First-principles data

Formula, Symmetry, Theory, Density of states at the Fermi level [per eV per atom]
ScCu9Ga2, R-3m, r²SCAN, 0.46
Ca2MgPd2Ga5, P4/mbm, r²SCAN, 0.34
Ca3Pd4Si4, I-43m, r²SCAN, 0.44
Sr2PdCuSb2, P-6m2, r²SCAN+rVV10, 0.24
La4P2TeS, P2/m, r²SCAN+rVV10, 0.41
LaRuIn5, P4/mmm, r²SCAN, 0.37
Ca2Pt2Si, C2/c, r²SCAN, 0.42
Hf3NbPd2, P4/mmm, r²SCAN, 1.00
AuBi3, P2_1/m, r²SCAN+rVV10, 0.42
Ba8IrAgAu2, P2/m, r²SCAN, 0.61
TiNb2Mn, I4/mmm, r²SCAN, 0.77
HfZr3BN3, Pm-3m, r²SCAN, 0.29
W2Mn3Co, R-3m, r²SCAN, 0.80
Ca11SnSb9, Iba2, r²SCAN+rVV10, 0.32
Ca2MnRh4As3, P-4m2, r²SCAN, 0.44
antiperovskite Nd3PbN, Pm-3m, r²SCAN+rVV10, 0.58
Nb2W6Mo3, C2/m, r²SCAN, 0.45
Y4MgRuZn2, R-3m, r²SCAN, 0.58
Sc9MgIn2, P4/mmm, r²SCAN, 0.78
BaMg5Al2, Immm, r²SCAN, 0.39
Y2OS, P4/nmm, r²SCAN, 0.14
Ta2Mn3Fe, R-3m, r²SCAN, 0.89
V4Fe5Zn, P4/mmm, r²SCAN, 0.84
Zr6Pt7Al16, Fm-3m, r²SCAN, 0.33